{"formula": "Ga4La3Pd2Pt2", "sg": "Immm", "xc": "HSE06", "calculated band-gap energy [eV]": 0.00}